First-principles data

At the PET-OMat-S (machine-learned potential) level, Na5GaGe2 (P21/m, monoclinic) shows a volume of 27 Å³ per atom.
According to r2SCAN+rVV10, Ni2GaP (P21/c) has a volume of 12 Å³ per atom.
At the r2SCAN+D4 level, C3N2H4I (C2/m, monoclinic) shows a volume of 13 Å³ per atom.
According to PBEsol, Sn2Ge5Se5Te2 (Imm2, orthorhombic) has a volume of 25 Å³ per atom.
According to r²SCAN, ScNiSi3 (Cmmm) has a volume of 15 Å³ per atom.
According to MACE-MPA-0 (machine-learned potential), Ag2Ga2GeO6 (C2/m, monoclinic) has a volume of 13 Å³ per atom.
At the PET-MAD-S 1.6+D3(BJ) (machine-learned potential) level, Sr2CdPAs (Cmc21, orthorhombic) shows a volume of 27 Å³ per atom.
According to PBEsol, Cs2K2Ta3BiO12 (Fmmm, orthorhombic) has a volume of 14 Å³ per atom.